PET-OMat-S (machine-learned potential) run on Nb6CuAg3 (Amm2) finished: G_VRH = 49.34 GPa, aggregate Young's modulus Y (VRH) = 132.8 GPa, maximum zone-centre vibrational frequency of the computational cell = 234.1 cm-1, alloy formation enthalpy from the I4/mmm parent compounds Nb3Cu2 and Nb3Ag2 = 15.20 meV/atom, ν_VRH = 0.345, vL (polycrystal) = 4.841 km s⁻¹
HSE06 run on monoclinic Cd4S3Te (No. 8), under uniaxial strain of -0.5% in the [100] direction finished: calculated band gap Eg = 1.31 eV